transition-state theory on CCSD(T)//PBE0-D3(BJ) predicts that the gas-phase reaction Ru(EtCp)(dmpd) + HF → Ru(dmpd)F + EtCpH (dmpd: 2,4-dimethylpentadienyl) (remark: not checked against measurements; the saddle lies below the separated products; the barrier from the reactants' complex may be much higher) has a log10 k_eff (s⁻¹) per molecule at 100 Pa co-reactant pressure and 200 °C of -15.2, a log10 k_eff (s⁻¹) per molecule at 100 Pa co-reactant pressure and 300 °C of -11.3 and a log10 k_eff (s⁻¹) per molecule at 100 Pa co-reactant pressure and 400 °C of -9.2.
HSE predicts that wurtzite AlN carrying Ca on the cation sublattice at 2.08% site occupancy and O on the anion sublattice at 2.08% site occupancy (stress-free, one quasi-random Al47CaN47O cell) (remark: the same calculation in r2SCAN+rVV10 missed its lab check) has a kt² of 7.6 %.
r2SCAN + T-matrix and Boltzmann transport predicts that Al on Ga's site in zinc-blende GaP [F-43m] (neutral, 1e20 defects/cm³) (remark: this method missed its lab check) has a mean rate of pure mass-difference scattering of phonons by defects at 0.5 THz of 0.0034 ns⁻¹, a mean rate of pure mass-difference scattering of phonons by defects at 1 THz of 0.057 ns⁻¹, a mean rate of pure mass-difference scattering of phonons by defects at 1.5 THz of 0.32 ns⁻¹, a mean rate of pure mass-difference scattering of phonons by defects at 2 THz of 1.2 ns⁻¹ and a mean rate of pure mass-difference scattering of phonons by defects at 3 THz of 12 ns⁻¹.
GGA-PBEsol predicts that amorphous Ti54Si36N10 (melt-quenched) (remark: a learned potential made the glass) has a representative N-to-nearest-N distance of 2.87 Å, a characteristic distance from N to its nearest Si neighbour of 3.08 Å, a characteristic distance from N to its nearest Ti neighbour of 2.01 Å, a representative Si-to-nearest-Si distance of 2.46 Å, a characteristic distance from Si to its nearest Ti neighbour of 2.50 Å and a representative Ti-to-nearest-Ti distance of 2.76 Å.